Crystal & Space group & System & Method & Remark & Result \\
\hline
(11-20)-oriented CoCu$_{5}$Sn$_{6}$ surface & R-3 & 10.6 Å thick film & rVV10 & doubtful: it includes the strain energy of another functional's geometry & surface energy 1.03 J/m² \\
ScHfRuNi & F-43m & Co substituting for Ru, 1 in 8 & r²SCAN & - & lattice constant a 6.361 Å; mean distance from the doped site to its 8 nearest neighbours 2.726 Å; change in volume per atom -0.621 % \\
Ca$_{2}$MgAu & P4/mmm & neutral V$_\text{Ca}$, calculated in a cell of 32 atoms & r²SCAN & - & mean outward shift of the defect site's first shell of neighbours -0.106 Å; largest shift of a host atom 1.639 Å \\
ordered HfSi$_{0.5}$Ge$_{0.5}$O$_{4}$ & I-4m2 & - & revTPSS & - & hole mass (harmonic mean over directions) 2.680 m_e; energy of mixing from HfSiO4 and HfGeO4 in the I41/amd structure 6.837 meV/atom \\